Computed values

A pair made of a substitutional F impurity at the O site and a substitutional Mg impurity at the Al site in θ-aluminum(III) oxide in #12 (charge -1, spin 1/2, on the O site with 3 Al at a mean 1.83 Å and the Al site with 6 O at a mean 1.93 Å, about C1 symmetry, nucleus: F with 2 Al at 1.85 to 1.89 Å and 1 Mg at 2.14 Å, part of the defect, 1.89 Å from the atom with the most spin) was studied in HSE06 (remark: this charge is never the stable one; in a test radical the isotropic part was over 25% off the all-electron value), where its ¹⁹F isotropic hyperfine interaction A_iso equals 1118 MHz and its ¹⁹F dipolar hyperfine coupling T (A∥ = A_iso + 2T) equals 54.0 MHz.